Formula, Symmetry, Case, experiment, Functional, Remark, Result
Na3La2(BO3)3, C2, -, -, DFT-r2SCAN, -, crystallographic density D_x 4.10 g/cm^3; atomization energy per atom 6.11 eV atom⁻¹
ZnNi7, "Fm-3m, No. 225", -, -, DFT-r2SCAN, -, crystallographic density D_x 9.20 g/cm^3; E_compound − E_competing phases 12 meV/atom; atomization energy per atom 4.31 eV atom⁻¹; density of states at the Fermi energy 0.97 per eV per atom
TiIn2Cu2S4, "P42/mcm, No. 132", -, -, r2SCAN+rVV10, -, enthalpy of formation -0.72 eV atom⁻¹
TmPdGe2, Immm, -, -, DFT-r2SCAN, -, enthalpy of formation -0.76 eV atom⁻¹
RbNi3O6, C2/m, -, -, DFT-r2SCAN, the magnetic order is undecided, largest atomic magnetic moment 0.80 μ_B; net magnetization 0.00 T; ferromagnetic stabilization energy relative to the lowest competing magnetic order -1 meV per magnetic atom
SrRu3Ga2, P6/mmm, -, -, DFT-r2SCAN, -, crystallographic density D_x 8.25 g/cm^3; atomization energy per atom 4.57 eV atom⁻¹; density of states at the Fermi energy 0.588 per eV per atom
K2NiF4-type Cs2CdCl4, I4/mmm, -, -, r2SCAN+rVV10, -, crystallographic density D_x 3.74 g/cm^3; E_compound − E_competing phases -2 meV/atom; atomization energy per atom 3.17 eV atom⁻¹
NbC, P63/mmc, -, -, DFT-r2SCAN, -, Nb d-band centre (occupied states only) -4.42 eV
MnSnB2O6, "R-3, No. 148", "double counting: following, kelvin: 600", -, PBEsol+DMFT at 600 K, -, "DMFT magnetic-ion character of the band-edge states (lesser of the two edge values, 0 if there is no gap or a broad band defines it) 0.0 %; average long-lived magnetic moment of the Mn atoms from DMFT 4.9 μ_B"
Zr2ThS4, "P2/m, No. 10", -, -, DFT-r2SCAN, -, crystallographic density D_x 5.83 g/cm^3; E_compound − E_competing phases 116 meV/atom; atomization energy per atom 6.10 eV atom⁻¹; density of states at the Fermi energy 0.56 per eV per atom
BeO, "F-43m, No. 216", -, "BeO (P63mc): cohesive energy = 6.131 eV per atom (298 K, enthalpy of atomisation at 298.15 K)", AFQMC on cohesion (with the RPA's size correction), -, AFQMC cohesive energy 6.15 eV atom⁻¹; relative correlation contribution to the cohesive energy 24 %
Zr5Si3, "I4/mcm, No. 140", -, "Zr5Si3 (hexagonal, P63/mcm): formation enthalpy = -576.1 kJ/mol", DFT-r2SCAN, -, enthalpy of formation -0.82 eV atom⁻¹